First-principles data

AM05 predicts that Pb_In (site 2 of 2) in monoclinic In2GaAl2P5 (space group Cm, monoclinic) (1/6 substitution) (remark: doubtful) has a net spin magnetization integrated over the cell of 0.009 μB and a largest on-site spin moment of 0.002 μB.
rVV10 predicts that W_Te^0 (site 5 of 7) in trigonal WMo3SeTe7 (space group P3m1, trigonal) (36 atoms per supercell) (remark: doubtful) has a net spin magnetization integrated over the cell of 0.121 μB and a largest on-site spin moment of 0.028 μB.
DFT (PBEsol) gives Vac_As^0 (next to 3 Ga and 1 In) in monoclinic In2GaAl2As5 (space group Cm, monoclinic) (30 atoms per supercell) (remark: doubtful) a net spin magnetization integrated over the cell of 0.004 μB and a largest on-site spin moment of 0.000 μB.
DFT-LDA predicts that Sn_Sb in a sheet of GeBiSbSe4 (1/4 substitution) (remark: doubtful: the moment doesn't fit the electron count, so bands are partly filled on this k-mesh) has a net spin magnetization integrated over the cell of 0.752 μB and a largest on-site spin moment of 0.052 μB.
DFT (PBE) gives Ti_Sr^0 in tetragonal Sr2ZrTiO6 (space group I4/m, tetragonal) (30 atoms per supercell) a net spin magnetization integrated over the cell of 1.955 μB and a largest on-site spin moment of 0.903 μB.
DFT (PBEsol) predicts that Ga_Sn in monoclinic SnGeSiN4 (space group Cc, monoclinic) (1/4 substitution) has a net spin magnetization integrated over the cell of 0.998 μB and a largest on-site spin moment of 0.114 μB.
DFT (PBEsol) gives Y_Ca (site 2 of 2) in orthorhombic BaSrCa2Sn2 (space group Pmn21, orthorhombic) (1/8 substitution) (remark: doubtful) a net spin magnetization integrated over the cell of 0.195 μB and a largest on-site spin moment of 0.013 μB.
r2SCAN+D3(BJ) predicts that Vac_Mg^0 (site 1 of 2) in rhombohedral MgZn2O3 (space group R3, rhombohedral) (24 atoms per supercell) has a net spin magnetization integrated over the cell of 1.995 μB and a largest on-site spin moment of 0.333 μB.
r2SCAN meta-GGA predicts that Vac_F^0 in rock salt LiF (54 atoms per supercell) has a net spin magnetization integrated over the cell of 1 μB and a largest on-site spin moment of 0.016 μB.
r2SCAN meta-GGA gives N substituting for O (site 5 of 5) in MgZn4O5 (space group Cm) (6.67% N) a net spin magnetization integrated over the cell of 1 μB and a largest on-site spin moment of 0.349 μB.
DFT (PBEsol) predicts that Sn_Nb in rhombohedral Li2TaNbO6 (space group R3, rhombohedral) (1/4 substitution) has a net spin magnetization integrated over the cell of 0.999 μB and a largest on-site spin moment of 0.148 μB.
TPSS predicts that Ag_Fe in ferrite (Fe) (1/32 substitution) (remark: doubtful) has a net spin magnetization integrated over the cell of 74.47 μB.
DFT (PBE) gives Vac_Si^0 (site 7 of 9) in monoclinic GeSi9 (space group Cm, monoclinic) (30 atoms per supercell) (remark: doubtful) a net spin magnetization integrated over the cell of 0.367 μB and a largest on-site spin moment of 0.035 μB.
rVV10 gives Vac_Bi^0 (site 2 of 3) in α-Bi2SeO5 (32 atoms per supercell) a net spin magnetization integrated over the cell of 1 μB and a largest on-site spin moment of 0.527 μB.
DFT (PBE) gives a neutral H interstitial in theta-Al2O3 (space group C2/m) (30-atom cell) a net spin magnetization integrated over the cell of 1 μB and a largest on-site spin moment of 0.241 μB.
r2SCAN+rVV10 predicts that In_Pb in tetragonal Pb2ZrTiO6 (space group P4mm, tetragonal) (1/6 substitution) has a net spin magnetization integrated over the cell of 1 μB and a largest on-site spin moment of 0.164 μB.